A Ta atom occupying a Zr lattice site (site 2 of 2) in trigonal ZrSnS3Se (space group P3m1) (substituted fraction x = 1/6) was studied in r²SCAN+D3(BJ) (remark: doubtful: the moment doesn't fit the electron count, so bands are partly filled on this k-mesh), where its total magnetic moment per cell equals 0.591 μB and its largest atomic spin magnetic moment equals 0.196 μB.
Within DFT-HSE06, tetragonal TiRuAl5 (space group P4/mmm) is found to have a near-Fermi-level density of states (DOS, window half-width ≈ 0.4 eV) of 0.322 states/eV per atom.
Within DFT-r2SCAN, tetragonal LaAuZn2In (space group I-4m2) is found to have a formation enthalpy of -0.53 eV/atom.
orthorhombic Li2AgI3 (space group Cmc21) was studied in MACE-MPA-0+D3(BJ) (machine-learned potential), where its volume equals 32.4 A^3/atom.
Within SOGGA, monoclinic Pd2Co2Ni2Si2Ge (space group Pm) is found to have a near-Fermi-level density of states (DOS, window half-width ≈ 0.4 eV) of 0.818 states/eV per atom and a ΔE_mix vs. Amm2 Pd2Co2Ni2Ge3 and Amm2 Pd2Co2Ni2Si3 of -12.51 meV/atom.
Within DFT-HSE06, the tetragonal CoPt3 (100) surface (space group I4/mmm) (t_film = 5.7 Å) is found to have a net magnetic moment μ of 0.79 μB per atom.
Within DFT-r2SCAN, neutral Ta on the W site (site 3 of 3) in monoclinic Ta2W3MoN6 (space group Cm) (36-site supercell) is found to have an average outward displacement of the defect's nearest neighbors of 0.003 Å and a maximum host-atom displacement Δr_max of 0.023 Å.
trigonal Al2Si2P3Br3 (space group P31m) was studied in rev-vdW-DF2, where its formation enthalpy equals -0.46 eV/atom.
Within DFT (LDA), a (110)-oriented slab of TiTaMnIr (~9 Å thick) is found to have a calculated band gap of 0.00 eV.
A neutral S interstitial in RbFeS2O8 (space group P-3) (36-atom cell) was studied in DFT-r2SCAN (remark: not the ground state), where its total magnetic moment per cell equals 15 μB and its largest atomic spin magnetic moment equals 4.091 μB.
Within DFT-r2SCAN, a neutral O interstitial in hexagonal BaPdGa (space group P63/mmc) (24-site supercell) is found to have a maximum host-atom displacement Δr_max of 0.184 Å.
Zr4InN3 (space group P63/mmc) was studied in DFT (LDA), where its near-Fermi-level density of states (DOS, window half-width ≈ 0.4 eV) equals 0.285 states/eV per atom.
A neutral Sc interstitial in Sc7NiI12 (space group R-3) (40-atom cell) was studied in DFT-r2SCAN, where its maximum host-atom displacement Δr_max equals 0.249 Å.
the tetragonal PdCu8 (100) surface (space group I4/mmm) (t_film = 7.6 Å) was studied in DFT-PBEsol, where its work function φ equals 4.52 eV.
A neutral O interstitial in Ca3TaO6 (space group R-3) (40-atom cell) was studied in v2-sregTM, where its near-Fermi-level density of states (DOS, window half-width ≈ 0.4 eV) equals 0.568 states/eV per atom.
Within PET-MAD-S 1.6 (machine-learned potential), a neutral Nb-on-V antisite in NbV2 (space group Fd-3m) (24-atom cell, Nb-rich) is found to have a formation energy of 0.45 eV.
cubic Mg4Hf3ZrRh4Ga4 (space group P-43m) was studied in MS0, where its volume equals 16.6 A^3/atom.
Within DFT-PBEsol, tetragonal MnPtCu2 (space group I4/mmm) is found to have a single-crystal elastic constant C12 of 161.1 GPa, a single-crystal elastic constant C13 of 151.6 GPa, a single-crystal elastic constant C33 of 233.7 GPa, a single-crystal elastic constant C44 of 100.6 GPa, a largest atomic spin magnetic moment of 3.663 μB and a νH of 0.331.
A neutral S vacancy in trigonal HfZrTaS6 (space group P312) (27-site supercell) was studied in r²SCAN+D3(BJ), where its near-Fermi-level density of states (DOS, window half-width ≈ 0.4 eV) equals 0.407 states/eV per atom.
Within DFT-PBEsol, a (110)-oriented slab of MgIrZn (~9 Å thick) is found to have a near-Fermi-level density of states (DOS, window half-width ≈ 0.2 eV) of 0.603 states/eV per atom.
the cubic BaSrMgIn (110) surface (space group F-43m) (t_film = 5.8 Å) was studied in DFT-PBEsol, where its near-Fermi-level density of states (DOS, window half-width ≈ 0.2 eV) equals 0.961 states/eV per atom.
Within DFT-PBEsol, the monoclinic NiV2S4 (010) surface (space group C2/m) (t_film = 6.3 Å) is found to have a work function φ of 5.13 eV.
Within SCAN+rVV10, the monoclinic Ag4Cu3 (001) surface (space group C2/m) (t_film = 22.6 Å) is found to have a near-Fermi-level density of states (DOS, window half-width ≈ 0.2 eV) of 0.291 states/eV per atom.
Within rMS-RPBEl, the orthorhombic LaCuIn2 (110) surface (space group Cmcm) (t_film = 8.3 Å) (remark: doubtful: it includes the strain energy of another functional's geometry) is found to have a surface formation energy of 0.97 J m-2.